Task: estimate the PET-MAD-S 1.6+D3(BJ) (machine-learned potential) result for Ga2SeTe in P-6m2 (P-6m2 order with 5% unlike pairs).
Answer: energy per atom referenced to the P-6m2-ordered phase with 30% unlike pairs 3.214 meV/atom